optB88-vdW gives Ti substituting for Ta (site 1 of 2) in 6R-TaSe2 (R3m) (1 in 8) (remark: doubtful: the cells may differ in a second way, such as a distortion that only some of them made, so their differences needn't come from the stated change) a mean density of states in a window of roughly ±0.4 eV centred on EF of 0.566 states/eV per atom.
rev-vdW-DF2 predicts that mitrofanovite Pt3Te4 has a mean density of states in a window of roughly ±0.4 eV centred on EF of 0.334 states/eV per atom.
DFT-HSE06 predicts that a neutral Pt-on-Ge antisite in Pt5PdGe2Si (Cm) (27-atom cell) has a mean density of states in a window of roughly ±0.4 eV centred on EF of 0.303 states/eV per atom.
DFT-r2SCAN gives O substituting for C (site 1 of 3) in Hf5TiC3N3 (P3m1) (1 in 9) a mean density of states in a window of roughly ±0.4 eV centred on EF of 0.262 states/eV per atom.